First-principles data

sphalerite SeZn by AM05 → harmonic mean of the directional hole effective masses 0.235 m_e [experimental value: hole mass = 0.6 m_e (zincblende)]
GaInN$_{3}$Sc [P3m1] by PET-OMAD-S (machine-learned potential) → min. optical phonon freq. at Γ (imag. as negative) 111.5 1/cm, orientation-averaged phonon thermal conductivity at 300 K 5.479 W/(m K), phonon thermal conductivity perpendicular to the c-axis at 300 K 5.562 W/(m K), κ$_{L}$ along the c axis at 300 K 5.314 W/(m K), directionally averaged lattice thermal conductivity at 300 K without isotope scattering 5.488 W/(m K)